- RbK2I3 in #164: GGA-PBEsol formation energy -1.63 eV per atom